Calculated properties

transition-state theory on r2SCAN+rVV10 (no better than guessing on published processes) run on clean Ru(0001) slab relative to AlN(0001) with NH3 on one quarter of the topmost Al atoms and NH2 on all the others, initial uptake of tricarbonyl(trimethylenemethane)ruthenium after the inhibitor acetylacetone (enol) (100 Pa; a layer with a one-molecule gap in each cell wherever it stays), precursor at 10 Pa (remark: this method missed its lab check on sticking probabilities; first steps on ideal surfaces, not a film's selectivity; this approach missed its lab check on selectivity; uptake on AlN may be too low; uptake on Ru(0001) is rough) finished: decadic logarithm of the uptake rate ratio r(Ru(0001))/r(AlN) at 150 °C = 19.8, decadic logarithm of the uptake rate ratio r(Ru(0001))/r(AlN) at 250 °C = 16.7, decadic logarithm of the uptake rate ratio r(Ru(0001))/r(AlN) at 350 °C = 14.5